r²SCAN gives cubic Sc7Co12Ni5 intermetallic [P-43m] a formation energy of -0.28 eV/atom.

r²SCAN gives orthorhombic NdPt3Be2 intermetallic [Cmmm] (remark: 4f moments left out) a net magnetic moment of 0.00 μB/atom.

r2SCAN+rVV10 gives hexagonal BC7K [P-6m2] a density of 1.91 g/cm³, an energy above competing phases of 9 meV/atom and a cohesive energy of 6.91 eV/atom.

r²SCAN predicts that the (01-1) facet of triclinic Ni13Pd2 intermetallic [P-1] has a work function of 4.58 eV.